Simulation summary

r²SCAN run on Au4Cu5Pd in #123 finished: plasma energy = 7.11 eV, RMS Fermi velocity = 10.2 ×10⁵ m/s, resistivity–mean free path product (ρλ) = 10.3 ×10⁻¹⁶ Ω m², lowest plasma frequency ω_p = 7.09 eV, largest intraband plasma frequency = 7.15 eV, product of resistivity and electron mean free path along the most favourable axis = 9.72 ×10⁻¹⁶ Ω m²